Calculated properties

With PBE, we obtain for a (111)-oriented surface of Ru-Ag compound RuAg2 (space group #225) (14.4 Å film) a work function of 4.8 eV. Calculations on Va_{Mg}⁰ in chalcopyrite MgSiP2 (32-atom cell) with PBE yield a mean outward shift of the defect site's first shell of neighbours of -0.053 Å and a largest shift of a host atom of 0.083 Å. Calculations on ThGaSi (thorium gallium silicide) (space group #119) with MACE-MPA-0 (machine-learned potential) (remark: without LO-TO splitting) yield a highest zone-center phonon frequency of 396 cm-1. With r2SCAN, we obtain for the V-Fe-Bi compound VFeBi (space group #216) a lattice constant a of 5.891 Å, a density of 10.26 g/cm³, a mean distance to the nearest neighbour of 2.551 Å and a mean distance from Bi to its 4 nearest neighbours of 2.551 Å. With PBE, we obtain for a (100)-oriented surface of ScCo2Si2 (scandium cobalt silicide) (space group #139) (5.6 Å film) (remark: doubtful: it includes the strain energy of another functional's geometry) a surface energy of 2.3 J/m2. Calculations on H_{i}⁰ in ZnO (zinc oxide) (36-atom cell, O-rich) with SCAN (remark: doubtful: it includes the strain energy of another functional's geometry) yield a formation energy of 1.4 eV. Calculations on Cd1 Hg1 S1 Te1 (space group #160) with MACE-MPA-0 (machine-learned potential) (remark: without LO-TO splitting) yield a highest zone-center phonon frequency of 222 cm-1. Calculations on a (001)-oriented surface of Mg-Ag compound Mg2Ag5 (space group #12) (13.2 Å film) with MACE-MPA-0 (machine-learned potential) yield a surface energy of 0.9 J/m2. With PBE+D3(BJ), we obtain for a 2D sheet of LiBiBr4 (lithium bismuth bromide) (space group #12) (1 layer) an ionization energy of 7.0 eV. Calculations on Zn_{Au} in As1 Au1 Cu2 S4 (space group #111) (1 in 4) with PBE yield a substitution energy of -1.8 eV. Calculations on Ag3 As2 Ca3 P1 (space group #189) with SevenNet-0 (machine-learned potential) yield an elastic Debye temperature of 242.9 K. With PBE, we obtain for O4 Si1 Sn1 (space group #4) (remark: doubtful) a formation energy of -2.0 eV/atom.